Compound, System, Theory, Remark, Result
reaction iPr-dad* → CH3CH(CH3)NCHCNCH(CH3)CH3* + H* on Co/Si-terminated CoSi(100), "iPr-dad: 1,4-diisopropyl-1,4-diazabutadiene", harmonic transition-state theory on rev-vdW-DF2, this method missed its lab check on barriers, "log10 of the forward rate constant in s⁻¹ (200 °C) 9.8; log10 of the forward rate constant in s⁻¹ (300 °C) 10.5; log10 of the forward rate constant in s⁻¹ (400 °C) 11.0; log10 of the backward rate constant in s⁻¹ (300 °C, per site at unit coverages) 7.4; log10 of the reaction probability per collision from the gas (300 °C) 0.0"
AlF* → Al* + F* on Ru(0001), -, harmonic transition-state theory on rev-vdW-DF2, this method missed its lab check on barriers, "log10 of the forward rate constant in s⁻¹ (200 °C) -6.8; log10 of the forward rate constant in s⁻¹ (300 °C) -3.5; log10 of the forward rate constant in s⁻¹ (400 °C) -1.1; log10 of the backward rate constant in s⁻¹ (300 °C, per site at unit coverages) 11.2; log10 of the reaction probability per collision from the gas (300 °C) 0.0"
"MoO(HCl)NCl₃_ads → MoONCl₃_ads + HCl_ads on Mo₂N(001) (β phase, Mo/N surface termination)", -, harmonic transition-state theory on RPBE//rev-vdW-DF2, "only an estimate, as no saddle converged", log10 of the forward rate constant in s⁻¹ (200 °C) 13.0; log10 of the forward rate constant in s⁻¹ (300 °C) 13.1; log10 of the forward rate constant in s⁻¹ (400 °C) 13.0
the reaction Mo((CH3)3CN)2* + O* → Mo(CH3C(CH2)(CH3)N)((CH3)3CN)* + OH* on Mo(321), -, harmonic transition-state theory on r2SCAN+rVV10//rev-vdW-DF2, the same calculation in rev-vdW-DF2 missed its lab check on barriers, "log10 of the forward rate constant in s⁻¹ (200 °C, per site at unit coverages) 1.5; log10 of the forward rate constant in s⁻¹ (300 °C, per site at unit coverages) 3.4; log10 of the forward rate constant in s⁻¹ (400 °C, per site at unit coverages) 4.8; log10 of the backward rate constant in s⁻¹ (300 °C, per site at unit coverages) 0.7"
iodine loss from adsorbed MoI₄ (MoI₄* → MoI₃* + I*) on the Mo/Si-terminated (110) slab of tetragonal MoSi₂, -, harmonic transition-state theory on rev-vdW-DF2, this method missed its lab check on barriers; the saddle has no imaginary mode on a rigid slab, "log10 of the forward rate constant in s⁻¹ (200 °C) 7.4; log10 of the forward rate constant in s⁻¹ (300 °C) 8.4; log10 of the forward rate constant in s⁻¹ (400 °C) 9.1; log10 of the backward rate constant in s⁻¹ (300 °C, per site at unit coverages) 10.6; log10 of the reaction probability per collision from the gas (300 °C) 0.0"
elementary step N₂_ads → 2 N_ads at the Si-terminated TaSi₂(10-12) surface, -, harmonic transition-state theory on r2SCAN+rVV10//rev-vdW-DF2, the same calculation in rev-vdW-DF2 missed its lab check on barriers, log10 of the forward rate constant in s⁻¹ (200 °C) 0.5; log10 of the forward rate constant in s⁻¹ (300 °C) 2.4; log10 of the forward rate constant in s⁻¹ (400 °C) 3.8; log10 of the reaction probability per collision from the gas (300 °C) -9.8
elementary step CH₃CH₂C* + * → CH₃CHC* + H* on Ir(111), -, harmonic transition-state theory on r2SCAN+rVV10//rev-vdW-DF2, the same calculation in rev-vdW-DF2 missed its lab check on barriers, "log10 of the forward rate constant in s⁻¹ (200 °C) 6.4; log10 of the forward rate constant in s⁻¹ (300 °C) 7.5; log10 of the forward rate constant in s⁻¹ (400 °C) 8.3; log10 of the backward rate constant in s⁻¹ (300 °C, per site at unit coverages) 6.4"
the reaction SiH4* + Cl* → SiH3* + HCl* on Si-terminated C54-TiSi2(111) precovered with 10.3 Cl per nm², 1.36 nm² cell, harmonic transition-state theory on rev-vdW-DF2, "this method missed its lab check on clean surfaces' barriers; the surface itself rearranges; the layer rearranges into a lower form than its reference; the layer has a lower arrangement that the search missed; the layer rearranges into a higher form than its reference, and a lower one may exist; may include a further rebuilding of the surface; a lower path may have been missed; only an estimate, as no saddle converged", "log10 of the forward rate constant in s⁻¹ (200 °C, per site at unit coverages) -13.3; log10 of the forward rate constant in s⁻¹ (300 °C, per site at unit coverages) -9.2; log10 of the forward rate constant in s⁻¹ (400 °C, per site at unit coverages) -6.3"
elementary step HCOO* + * → CO₂* + H* on Co(0001), -, harmonic transition-state theory on RPBE//rev-vdW-DF2, -, "log10 of the forward rate constant in s⁻¹ (200 °C) 3.2; log10 of the forward rate constant in s⁻¹ (300 °C) 4.9; log10 of the forward rate constant in s⁻¹ (400 °C) 6.1; log10 of the backward rate constant in s⁻¹ (300 °C, per site at unit coverages) 0.1"
*Al(C₂H₅)₃F → *Al(C₂H₅)₃ + *F on Al₃Ta(110) (Al-terminated), -, harmonic transition-state theory on RPBE//rev-vdW-DF2, "only an estimate, as no saddle converged", "log10 of the forward rate constant in s⁻¹ (200 °C) 4.1; log10 of the forward rate constant in s⁻¹ (300 °C) 5.7; log10 of the forward rate constant in s⁻¹ (400 °C) 6.8; log10 of the backward rate constant in s⁻¹ (300 °C, per site at unit coverages) 10.8"
elementary step CH₃CHNCH₃* → CH₃CNCH₃* + H* on the Ru/Si-terminated (110) surface of RuSi in the CsCl structure type, -, harmonic transition-state theory on RPBE//rev-vdW-DF2, -, "log10 of the forward rate constant in s⁻¹ (200 °C) 6.5; log10 of the forward rate constant in s⁻¹ (300 °C) 7.6; log10 of the forward rate constant in s⁻¹ (400 °C) 8.3; log10 of the backward rate constant in s⁻¹ (300 °C, per site at unit coverages) 7.5; log10 of the reaction probability per collision from the gas (300 °C) -8.1"
reaction W((CH3)3CN)(N(CH3)2)* → W(N(CH3)2)* + (CH3)3CN* on Si-terminated tetragonal WSi2(112), -, harmonic transition-state theory on r2SCAN+rVV10//rev-vdW-DF2, the same calculation in rev-vdW-DF2 missed its lab check on barriers, "log10 of the forward rate constant in s⁻¹ (200 °C) -6.1; log10 of the forward rate constant in s⁻¹ (300 °C) -2.9; log10 of the forward rate constant in s⁻¹ (400 °C) -0.7; log10 of the backward rate constant in s⁻¹ (300 °C, per site at unit coverages) -1.5"